With r2SCAN on HSE06 geometries, we obtain for Mg on Al's site next to Zr on Al's site in wurtzite AlN (space group P63mc) (charge -1, spin 1/2, about Cs symmetry, nucleus: Mg with 4 N at 2.00 to 2.07 Å, part of the defect, 2.94 Å from the atom with the most spin) a ²⁵Mg nuclear quadrupole coupling constant of 7.66 MHz and a spin density integrated over the atom's Voronoi cell of 0.018 electrons.
Calculations on an O atom (bonded to 3 Ga; 2.98 Å from the defect) at an O vacancy (charge 0; the missing O was bonded to 1 In and 3 Ga; nearest metals Ga at 1.5 Å, Ga at 2.0 Å, Ga at 2.4 Å, In at 2.5 Å and Ga at 3.2 Å) in amorphous In-Ga-Zn oxide (In:Ga:Zn = 1:4:1) with DFT-r2SCAN (remark: such values missed their lab check; a learned potential made the glass) yield an oxygen-17 quadrupolar coupling C_Q of 5.14 MHz and a quadrupolar asymmetry of 0.21.
Calculations on the reaction HBr(g) → HBr(surface, split or whole) on surface formed by adsorbing HBr on bare Cu₂O(111) at an areal density of 2.4 nm⁻² (surface area of 1.24 nm² per cell) with RPBE//r2SCAN+rVV10 (remark: not checked against measurements; a rebuilt layer, which a real surface needn't reach) yield an integral reaction energy at this coverage, averaged from zero coverage of -1.68 eV and a mean energy change of the reaction on going from 0.8 nm⁻² to this coverage of -1.43 eV.
With r2SCAN with HSE06 band edges, we obtain for Ar at an interstitial site (Arᵢ) in 3C-GaP (μi = μi(pure element) for every species) (remark: a lower state may be missing; not checked against measurements) a ΔHf (EF = E_VBM + Eg/2) of 5.90 eV and a lowest-formation-energy charge state at midgap of 0.00 e.
With DFT (LDA), we obtain for Be-substituted rocksalt MgO (4 Be_Mg per 16-f.u. cell) (one quasi-random cell, (001) film clamped to the lattice of NbN, space group P1, pseudocubic axes a ≤ b) (remark: not checked against measurements; the rock-salt cell is far from its ideal form; includes local shifts around the defects) a mean Mg polar displacement ⟨ua⟩ of 0.051 Å, a mean Mg polar displacement ⟨ub⟩ of 0.035 Å and a polar displacement parallel to c averaged over magnesium sites of 0.058 Å.
Calculations on the recoil ejection of HfCl2 from the surface of rearranged form of bare monoclinic HfO2(001), then modified (added HCl: 5.7 per nm²) (HfCl₂ incl. shared ligands, outward surface-normal kick, 5 Hf-O, 1 Cl-Hf surface bonds, Hf 2.20 Å below the top atom, 1.06 nm² cell, 0 K) with r2SCAN molecular dynamics (remark: not checked against measurements) yield an estimated residual outward kinetic energy of HfCl₂(OH)₂ after escape, for a recoil energy of 14.71 eV of 4.48 eV and an estimated residual outward kinetic energy of HfCl₂(OH)₂ after escape, for a recoil energy of 24.52 eV of 13.64 eV.
With r2SCAN on r2SCAN+rVV10 geometries, we obtain for the adsorbed product of the step O-H* + Mn(MeCp)(CO)3 → O-Mn(CO)3* + MeCpH on hydroxylated α-cristobalite SiO₂(101) (single silanols, 4.9 OH/nm²) (adsorption density 0.61 nm⁻²) (remark: the product may have lower forms) a vacuum-level shift upon adsorption (vs. the adsorbate-free surface) of 0.08 eV.
Calculations on Sn-site Rh (Rh_Sn) in tetragonal rutile SnO₂ (net magnetization 2 μB (q = +1), 1 μB (q = 0)) with DD-r2SCAN (remark: such barriers missed their lab check, and real ones can be far lower) yield a classical electron-capture energy barrier from the crossing of the configuration-coordinate curves, initial charge +1 of 1.37 eV, a nonradiative electron capture barrier in the Marcus approximation, charge state +1 before capture of 1.44 eV, a classical activation energy for hole capture at charge 0, from the CC diagram of 0.19 eV and a ΔEb for h⁺ capture (Marcus), initial charge state 0 of 0.17 eV.
Calculations on an O atom (of a hydroxyl; neighbours Ga at 1.85 Å (which has 4 O), In at 2.35 Å (6 O), In at 2.49 Å (6 O); H at 1.013 Å; 1.01 Å from the defect) at interstitial H (charge +1; as a hydroxyl; nearest metals Ga at 2.4 Å, In at 2.8 Å, Ga at 2.8 Å, In at 3.0 Å and Ga at 3.1 Å) in a-InGaO (In:Ga = 1:2) (broadened by 1 eV, energy scale aligned to the experimental peak of ZnO) with LAK with a full core hole on r2SCAN geometries (remark: such values missed their lab check; a learned potential made the glass) yield an O K-edge XANES peak energy (peak 5 of 5) of 546.6 eV.
Calculations on a V_N carrying 2 extra H atoms near the Si₃N₄ interface with the polar faces of GaN (Si₃N₄/GaN interface #2 (N-polar, (0001̄)), 1.4 Å on the amorphous Si₃N₄ side) with DFT-r2SCAN (remark: one site in one model; not checked against measurements) yield an energy of reaction for passivation, with the atomic chemical potential fixed by H₂ molecules and EF at the centre of the GaN band gap (negative if energy is released) of -1.51 eV.
With B3LYP-D4/C-PCM, we obtain for the fourth transition state in the aqueous oxidation of the Si-H bond of SiF3-H by H2O2 with F⁻ (3 further explicit waters, etchant at 1 mol/L, its parts already together, multistep oxidation; at this point: Si-F forms and H transfer) a Si–H distance to the leaving group of 1.481 Å, an absolute value of the imaginary frequency of 185 cm-1, a d(Si–F) of the forming bond of 2.241 Å and an angle between the forming bond and the leaving-group bond of 81 deg.
With DFT-HSE06, we obtain for Tc at the Ga position in IGZO (space group P2/m) (Ga and Zn ordered in rows, charge +1, spin 3/2, about Cs symmetry, nucleus: Zn with 4 O at 1.96 to 2.02 Å, 3.41 Å from the atom with the most spin, mean of 2 alike) (remark: the isotropic part lacks core polarization) a ⁶⁷Zn HFC tensor eigenvalue of least magnitude of 3.88 MHz, a ⁶⁷Zn principal hyperfine coupling constant (intermediate in magnitude) of 3.92 MHz and a ⁶⁷Zn A-tensor principal value (largest by magnitude) of 4.83 MHz.